Mg1 O3 Zn2 (P3m1), +1.5% biaxial strain in the (10-10) plane; DFT (LDA); hole mass (harmonic mean over directions): 0.769 m_e
ordered CaZr₀.₅Ti₀.₅O₂S (I4mm); DFT (LDA) (remark: doubtful); hole mass (harmonic mean over directions): 0.996 m_e
Janus SnSSe, +1.5% biaxial strain in the (0001) plane; MS2 (remark: doubtful); hole mass (harmonic mean over directions): 0.622 m_e
Mg5 O6 Zn1 (P31m); DFT-PBEsol; hole mass (harmonic mean over directions): 1.153 m_e
ordered SrHf₀.₅Ti₀.₅O₃ (P4/m); DFT-PBE; hole mass (harmonic mean over directions): 1.271 m_e
GaAlAs2 (P3m1); DFT-PBE; hole mass (harmonic mean over directions): 0.145 m_e
Br1 F1 Rb2 (P4/mbm); PBE+D3(BJ) (remark: doubtful); hole mass (harmonic mean over directions): 1.123 m_e
alpha-gallia, +1% biaxial strain in the (0001) plane; DFT-PBE; hole mass (harmonic mean over directions): 1.516 m_e; energy relative to the unstrained cell: 2.466 meV/atom; mean in-plane stress, positive in tension: 4.157 GPa